When the recoil ejection of SiCl from the surface of Si₀.₅Ge₀.₅(100)-(2×1):H, one H per dimer atom, with an Cl areal density of 0.8 nm⁻² replacing H (kick along the outward normal to the group SiCl as a whole, which has 3 Si-Ge bonds to the surface and whose Si lies 1.94 Å below the highest atom, 1.22 nm² cell at 0 K, one trajectory after a recoil of 8.045 eV) is calculated with r2SCAN molecular dynamics, the spin magnetic moment within the atom-centered spheres of the SiCl at 128.96 fs into the trajectory is 0.21 μ_B and the spin magnetic moment within the atom-centered spheres of the SiCl at 164.16 fs into the trajectory is 0.23 μ_B.